With r2SCAN+rVV10, we obtain for a gain peak (mostly the symmetric Si-H stretch of SiH3 bonded to Ge) in the infrared difference spectrum (after less before, reacting groups only, field normal to the surface, 20 cm-1 line width) of the step Si2H6(g) → SiH3* + SiH3* (at neighbouring atoms of two dimers in one row (bare Ge and bare Ge)) on Si(001)-2×1 with all other surface sites capped by H (2.4 nm² per periodic cell) (remark: not checked against measurements; the product may have lower forms) a per-cell gain in infrared absorption intensity, given as that of one equally tall line of 38 km/mol.